{"compound": "Ti5Ru4Ga(110) surface", "space_group": "P4/mmm", "system": "6.5 Å thick film", "method": "DFT (LDA)", "density of states within about 0.2 eV of the Fermi level [states/eV per atom]": 0.941}
{"compound": "SrZnO2 (strontium zinc oxide)", "space_group": "Pnma", "system": "(100) facet, 11.6 Å thick film", "method": "rigid-ion Morse (force field)", "remark": "doubtful: the cells may differ in a second way, such as a distortion that only some of them made, so their differences needn't come from the stated change", "surface energy [J/m²]": 1.51}
{"compound": "Hf3S4Te2", "space_group": "P3m1", "system": "V(Hf)⁰ defect (site 3 of 3), cell size N_atoms = 36", "method": "r²SCAN+D3(BJ)", "remark": "doubtful: the cell, or its vacuum, may be too small for this result", "mean outward shift of the defect site's first shell of neighbours [Å]": -0.025, "largest shift of a host atom [Å]": 0.377}
{"compound": "ScRu2P2(100) surface", "space_group": "I4/mmm", "system": "6.0 Å thick film", "method": "HISS", "work function [eV]": 4.60}
{"compound": "Ba2CdPoO6", "space_group": "Fm-3m", "system": "F substituting for O, 1 in 24", "method": "PBEsol+D3(BJ)", "remark": "doubtful: it includes the strain energy of another functional's geometry", "substitution energy [eV]": -2.43}
{"compound": "Zr3SnN", "space_group": "Cmcm", "system": "(100) surface, 6.9 Å film", "method": "PET-OMAD-S (machine-learned potential)", "surface energy [J/m²]": 1.98}
{"compound": "Ca2Ir4CuGe3", "space_group": "C222", "system": "Al(Ge) defect (4-fold site), site fraction 1/9", "method": "mBEEF", "remark": "doubtful: it includes the strain energy of another functional's geometry", "substitution energy [eV]": -0.26}
{"compound": "CrAl2(001) surface", "space_group": "I41/amd", "system": "5.8 Å thick film", "method": "PBEsol+DMFT", "computed band gap [eV]": 0.00}